Within r2SCAN, hydrogen at an interstitial site in NdMg5Ni (space group Cmcm, #63) (remark: 4f moments left out) is found to have a binding energy of a single interstitial H atom of 0.45 eV, a ΔV_rel(H_i) of 2.1 Å³ and a change in total magnetic moment of the cell on adding one H atom of 0.00 Bohr magnetons. Within r2SCAN, hydrogen at an interstitial site in wurtzite-derived BeCN2 (remark: in a cell of 32 atoms) is found to have a binding energy of a single interstitial H atom of -2.59 eV and a ΔV_rel(H_i) of 6.6 Å³. Hydrogen at an interstitial site in Sr6Mg19Al4 (space group F-43m, #216) was studied in r2SCAN, where its binding energy of a single interstitial H atom equals 0.85 eV, its ΔV_rel(H_i) equals -10.4 Å³ and its change in total magnetic moment of the cell on adding one H atom equals -1.02 Bohr magnetons. Within r2SCAN, hydrogen at an interstitial site in Ir5Be3Si2 (space group R-3m, #166) is found to have a binding energy of a single interstitial H atom of -1.45 eV, a ΔV_rel(H_i) of 3.2 Å³ and a change in total magnetic moment of the cell on adding one H atom of 0.00 Bohr magnetons. Hydrogen at an interstitial site in rocksalt magnesium sulfide (space group Fm-3m, #225) was studied in r2SCAN, where its binding energy of a single interstitial H atom equals -2.79 eV, its ΔV_rel(H_i) equals 4.0 Å³ and its change in total magnetic moment of the cell on adding one H atom equals 1 Bohr magnetons. Within r2SCAN, interstitial H in MoAlGe (space group Fdd2) is found to have a binding energy of a single interstitial H atom of -0.39 eV, a ΔV_rel(H_i) of 2.9 Å³ and a change in total magnetic moment of the cell on adding one H atom of 0.00 Bohr magnetons. Interstitial H in Ca5LaCu16Al7 (space group P4/mmm) was studied in r2SCAN, where its binding energy of a single interstitial H atom equals 1.20 eV, its ΔV_rel(H_i) equals -3.1 Å³ and its change in total magnetic moment of the cell on adding one H atom equals -0.91 Bohr magnetons. Hydrogen at an interstitial site in La3Pd2Ga (space group Cmcm, #63) was studied in r2SCAN, where its binding energy of a single interstitial H atom equals 0.81 eV, its ΔV_rel(H_i) equals 1.7 Å³ and its change in total magnetic moment of the cell on adding one H atom equals 0.00 Bohr magnetons.